DFT results

Task: estimate the r²SCAN result for a (0 0 1)-oriented surface of intermetallic NiPt [I41/amd, No. 141] (d_slab = 9.5 Å) (remark: doubtful).
Answer: mL (most magnetic element) 0.019 μB